DFT results

reaction Ru(C2H5)Cp(CO)2* → RuCp(CO)2* + C2H5* on Ru(0001) precovered with 1.9 (Cp) per nm², in-plane cell area 1.59 nm² by harmonic transition-state theory on optB88-vdW//rev-vdW-DF2 (remark: the same calculation in rev-vdW-DF2 missed its lab check on clean surfaces' barriers; may be too fast, as any rise to the separated fragments isn't counted) => log10(kf/s⁻¹) at 200 °C 5.4, log10(kf/s⁻¹) at 300 °C 6.7, log10(kf/s⁻¹) at 400 °C 7.6, log10 of the unblocked reaction probability per gas-surface encounter at 300 °C (no blocking by the layer) 0.0
reaction Al(N(CH3)2)2(Cp)* → Al(N(CH3)2)(Cp)* + N(CH3)2* on Al-terminated θ-CuAl2(001) by harmonic transition-state theory on r2SCAN+rVV10//rev-vdW-DF2 (remark: the same calculation in rev-vdW-DF2 missed its lab check on barriers) => log10(kf/s⁻¹) at 200 °C 4.5, log10(kf/s⁻¹) at 300 °C 6.1, log10(kf/s⁻¹) at 400 °C 7.2, log10(k_rev/s⁻¹) at 300 °C, per site at unit coverages 4.0, log10 of the reactive sticking coefficient at 300 °C 0.0
the reaction Al(CH3)3* + MoBr4* → Al(CH3)3Br* + MoBr3* on Mo(110) by harmonic transition-state theory on r2SCAN+rVV10//rev-vdW-DF2 (remark: the same calculation in rev-vdW-DF2 missed its lab check on barriers; close to its periodic image, so may depend on the cell's size; only an estimate, as no saddle converged; a reactant or product has no intact minimum) => log10 of the forward rate coefficient in s⁻¹ per surface site at 200 °C, for unit coverages of the reactants 9.3, log10 of the forward rate coefficient in s⁻¹ per surface site at 300 °C, for unit coverages of the reactants 9.9, log10 of the forward rate coefficient in s⁻¹ per surface site at 400 °C, for unit coverages of the reactants 10.4
step in which surface-bound Al(CH3CH(CH2)CH3)2 and ScBr3 react to leave Al(CH3CH(CH2)CH3)2Br and ScBr2 bound to the (111) face of Al3Sc terminated by aluminum and scandium by harmonic transition-state theory on rev-vdW-DF2 (remark: this method missed its lab check on barriers; no saddle was found on the path) => log10 of the forward rate coefficient in s⁻¹ per surface site at 200 °C, for unit coverages of the reactants 4.0, log10 of the forward rate coefficient in s⁻¹ per surface site at 300 °C, for unit coverages of the reactants 5.6, log10 of the forward rate coefficient in s⁻¹ per surface site at 400 °C, for unit coverages of the reactants 6.7, log10(k_rev/s⁻¹) at 300 °C, per site at unit coverages 13.1
the reaction AlCl4* → AlCl3* + Cl* on Al-terminated Al3Ta(110) by harmonic transition-state theory on optB88-vdW//rev-vdW-DF2 (remark: the same calculation in rev-vdW-DF2 missed its lab check on barriers) => log10(kf/s⁻¹) at 200 °C 12.0, log10(kf/s⁻¹) at 300 °C 12.1, log10(kf/s⁻¹) at 400 °C 12.1, log10(k_rev/s⁻¹) at 300 °C, per site at unit coverages 9.8
(CH3)3CNH2(a) → CH3C(CH2)(CH3)NH2(a) + H(a) on the Ir(111) facet by harmonic transition-state theory on optB88-vdW//rev-vdW-DF2 (remark: the same calculation in rev-vdW-DF2 missed its lab check on barriers) => log10(kf/s⁻¹) at 200 °C 5.7, log10(kf/s⁻¹) at 300 °C 6.9, log10(kf/s⁻¹) at 400 °C 7.8, log10(k_rev/s⁻¹) at 300 °C, per site at unit coverages 5.1, log10 of the reactive sticking coefficient at 300 °C 0.0
scission of chemisorbed Ru(PF3)4 into adsorbed Ru(PF3)3 and adsorbed PF3 on CsCl-type RuSi(110) with Ru/Si termination by harmonic transition-state theory on RPBE//rev-vdW-DF2 (remark: the saddle has no imaginary mode on a rigid slab) => log10(kf/s⁻¹) at 200 °C 12.4, log10(kf/s⁻¹) at 300 °C 12.4, log10(kf/s⁻¹) at 400 °C 12.4, log10(k_rev/s⁻¹) at 300 °C, per site at unit coverages -6.9
Al(CH3)F(ads) → AlF(ads) + CH3(ads) on RuAl(100) with Al termination by harmonic transition-state theory on r2SCAN+rVV10//rev-vdW-DF2 (remark: the same calculation in rev-vdW-DF2 missed its lab check on barriers) => log10(kf/s⁻¹) at 200 °C 2.2, log10(kf/s⁻¹) at 300 °C 4.0, log10(kf/s⁻¹) at 400 °C 5.3, log10(k_rev/s⁻¹) at 300 °C, per site at unit coverages 10.1
reaction Ni(CH2CHCH2)(Cp)* → Ni(CH2CHCH2)* + (Cp)* on Al/Ni-terminated NiAl(110) precovered with 2.1 CH2CHCH2 per nm², in-plane cell area 0.94 nm² by harmonic transition-state theory on r2SCAN+rVV10//rev-vdW-DF2 (remark: the same calculation in rev-vdW-DF2 missed its lab check on clean surfaces' barriers; a lower path may have been missed; DFT didn't follow the whole path; may be too fast, as any rise to the separated fragments isn't counted) => log10(kf/s⁻¹) at 200 °C 0.6, log10(kf/s⁻¹) at 300 °C 2.9, log10(kf/s⁻¹) at 400 °C 4.5, log10 of the unblocked reaction probability per gas-surface encounter at 300 °C (no blocking by the layer) -8.0
CH3CH2CHC(a) → CH3CHCHC(a) + H(a) on the Rh(211) facet by harmonic transition-state theory on r2SCAN+rVV10//rev-vdW-DF2 (remark: the same calculation in rev-vdW-DF2 missed its lab check on barriers; the slab's lower magnetic state isn't used) => log10(kf/s⁻¹) at 200 °C 12.2, log10(kf/s⁻¹) at 300 °C 12.3, log10(kf/s⁻¹) at 400 °C 12.3, log10(k_rev/s⁻¹) at 300 °C, per site at unit coverages 6.6
CHCHCH(a) → C2H2(a) + CH(a) on the nickel (111) surface by harmonic transition-state theory on rev-vdW-DF2 (remark: this method missed its lab check on barriers; the saddle has no imaginary mode on a rigid slab; the barrier may be too low, as DFT didn't follow the whole path) => log10(kf/s⁻¹) at 200 °C 5.3, log10(kf/s⁻¹) at 300 °C 6.6, log10(kf/s⁻¹) at 400 °C 7.6, log10(k_rev/s⁻¹) at 300 °C, per site at unit coverages 3.7
the reaction Hf(NH)Cl3* → Hf(HCl)NCl2* on Hf/N-terminated HfN(100) by harmonic transition-state theory on r2SCAN+rVV10//rev-vdW-DF2 (remark: the same calculation in rev-vdW-DF2 missed its lab check on barriers; the program warned about an electronic state; probably too high; no saddle, and the path may rise further) => log10(kf/s⁻¹) at 200 °C -21.2, log10(kf/s⁻¹) at 300 °C -15.0, log10(kf/s⁻¹) at 400 °C -10.7
the reaction cyclo[CH(CH3)CH2CH2CH2CH2]* → cyclo[C(CH3)CH2CH2CH2CH2]* + H* on Si-terminated PtSi(011) (axes b < a < c) by harmonic transition-state theory on RPBE//rev-vdW-DF2 (remark: further bonds break past the saddle; the reactant is unbound in this method, so this means little) => log10(kf/s⁻¹) at 200 °C 3.6, log10(kf/s⁻¹) at 300 °C 5.1, log10(kf/s⁻¹) at 400 °C 6.2
step SiCl(ad) + H(ad) → HCl(ad) + Si(ad) on the Si termination of IrSi(011) in the b < a < c cell setting by harmonic transition-state theory on RPBE//rev-vdW-DF2 => log10 of the forward rate coefficient in s⁻¹ per surface site at 200 °C, for unit coverages of the reactants -2.3, log10 of the forward rate coefficient in s⁻¹ per surface site at 300 °C, for unit coverages of the reactants 0.4, log10 of the forward rate coefficient in s⁻¹ per surface site at 400 °C, for unit coverages of the reactants 2.4, log10(k_rev/s⁻¹) at 300 °C, per site at unit coverages 9.7
splitting of surface-bound C2H2 into 2 surface-bound CH fragments on silicon-terminated CoSi2(111) by harmonic transition-state theory on r2SCAN+rVV10//rev-vdW-DF2 (remark: the same calculation in rev-vdW-DF2 missed its lab check on barriers; the saddle has no imaginary mode on a rigid slab) => log10(kf/s⁻¹) at 200 °C -11.5, log10(kf/s⁻¹) at 300 °C -7.1, log10(kf/s⁻¹) at 400 °C -4.1, log10(k_rev/s⁻¹) at 300 °C, per site at unit coverages 7.6, log10 of the reactive sticking coefficient at 300 °C -0.4
elementary step CH3CH(CH2)NC(CH3)O* + O* → CH3CH(CH)NC(CH3)O* + OH* on Co(0001) by harmonic transition-state theory on r2SCAN+rVV10//rev-vdW-DF2 (remark: the same calculation in rev-vdW-DF2 missed its lab check on barriers) => log10 of the forward rate coefficient in s⁻¹ per surface site at 200 °C, for unit coverages of the reactants 2.7, log10 of the forward rate coefficient in s⁻¹ per surface site at 300 °C, for unit coverages of the reactants 4.6, log10 of the forward rate coefficient in s⁻¹ per surface site at 400 °C, for unit coverages of the reactants 5.9, log10(k_rev/s⁻¹) at 300 °C, per site at unit coverages 4.6
surface step NH3* + Cl* → NH2* + HCl* on γ-TiAl(110) terminated by Al by harmonic transition-state theory on rev-vdW-DF2 (remark: this method missed its lab check on barriers; a lower minimum lies just before the saddle) => log10 of the forward rate coefficient in s⁻¹ per surface site at 200 °C, for unit coverages of the reactants -1.5, log10 of the forward rate coefficient in s⁻¹ per surface site at 300 °C, for unit coverages of the reactants 0.9, log10 of the forward rate coefficient in s⁻¹ per surface site at 400 °C, for unit coverages of the reactants 2.6
SiH3F* → SiH3* + F* on the Si/Ti-terminated C54-TiSi2(131) surface (lattice parameters a < b < c) by harmonic transition-state theory on RPBE//rev-vdW-DF2 => log10(kf/s⁻¹) at 200 °C 9.6, log10(kf/s⁻¹) at 300 °C 10.1, log10(kf/s⁻¹) at 400 °C 10.5, log10(k_rev/s⁻¹) at 300 °C, per site at unit coverages 0.2, log10 of the reactive sticking coefficient at 300 °C -1.3
elementary step CH3C(CH3)NCCH2* + * → CH3C(CH2)NCCH2* + H* on NiSi2(111) with Si termination by harmonic transition-state theory on rev-vdW-DF2 (remark: this method missed its lab check on barriers) => log10(kf/s⁻¹) at 200 °C 5.0, log10(kf/s⁻¹) at 300 °C 6.2, log10(kf/s⁻¹) at 400 °C 7.1, log10(k_rev/s⁻¹) at 300 °C, per site at unit coverages 7.0
CH3OH(a) → CH3O(a) + H(a) on the W(110) facet by harmonic transition-state theory on rev-vdW-DF2 (remark: this method missed its lab check on barriers) => log10(kf/s⁻¹) at 200 °C 10.9, log10(kf/s⁻¹) at 300 °C 11.2, log10(kf/s⁻¹) at 400 °C 11.4, log10(k_rev/s⁻¹) at 300 °C, per site at unit coverages -1.9, log10 of the reactive sticking coefficient at 300 °C 0.0
elementary step MoNBr2* → MoNBr* + Br* on β-Mo2N(001) (Mo/N termination) by harmonic transition-state theory on rev-vdW-DF2 (remark: this method missed its lab check on barriers; the saddle has no imaginary mode on a rigid slab; an earlier saddle may be higher) => log10(kf/s⁻¹) at 200 °C 11.1, log10(kf/s⁻¹) at 300 °C 11.3, log10(kf/s⁻¹) at 400 °C 11.5, log10(k_rev/s⁻¹) at 300 °C, per site at unit coverages 6.7
elementary step SiCl2OCH3* + * → SiClOCH3* + Cl* on NbSi2(10-12) with Si termination by harmonic transition-state theory on rev-vdW-DF2 (remark: this method missed its lab check on barriers; the surface itself rearranges) => log10(kf/s⁻¹) at 200 °C 7.4, log10(kf/s⁻¹) at 300 °C 8.2, log10(kf/s⁻¹) at 400 °C 8.7, log10(k_rev/s⁻¹) at 300 °C, per site at unit coverages 7.2
AlF2I* dissociation to AlFI* + F* on the IrAl(110) surface exposing both Al and Ir by harmonic transition-state theory on RPBE//rev-vdW-DF2 (remark: a pose with a barely broken bond is lower) => log10(kf/s⁻¹) at 200 °C 2.7, log10(kf/s⁻¹) at 300 °C 4.4, log10(kf/s⁻¹) at 400 °C 5.7
CH2CH* dissociation to C2H2* + H* on the RhAl(110) surface exposing both Al and Rh by harmonic transition-state theory on RPBE//rev-vdW-DF2 => log10(kf/s⁻¹) at 200 °C 5.5, log10(kf/s⁻¹) at 300 °C 6.8, log10(kf/s⁻¹) at 400 °C 7.7, log10(k_rev/s⁻¹) at 300 °C, per site at unit coverages 3.4